Fe in place of Ti paired with a vacancy of O at the head-to-tail 90° domain wall on (101) in tetragonal PbTiO3, charge +1, defect at (0.5, 0.5, 0.5) and (0.5, 0.5, 0) of the non-polar parent's cell, one defect per 89 Å² of wall | r2SCAN on r2SCAN+rVV10 geometries (remark: not checked against measurements; the periodic cell distorts the wall's potential step; uncorrected for its images' field, which can attract the wall) | E$_b$ to the domain wall (positive if attractive): 0.273 eV | absolute energy difference between the two domains: 0.138 eV